Computed values

compound; system; method; remark; negative of the energy of occupied level 1 relative to vacuum, counted from the highest, degenerate levels grouped [eV]; negative of the energy of occupied level 2 relative to vacuum, counted from the highest, degenerate levels grouped [eV]; negative of the energy of occupied level 3 relative to vacuum, counted from the highest, degenerate levels grouped [eV]; negative of the energy of occupied level 4 relative to vacuum, counted from the highest, degenerate levels grouped [eV]; negative of the energy of occupied level 5 relative to vacuum, counted from the highest, degenerate levels grouped [eV]; negative of the energy of occupied level 6 relative to vacuum, counted from the highest, degenerate levels grouped [eV]
gaseous HfF4(py); name: tetrafluoro(pyridine)hafnium; G0W0@ωB97X-D3(BJ)//ωB97X-D3(BJ); not checked against measurements; 10.7; 11.6; 12.1; 13.8; 14.1; 14.2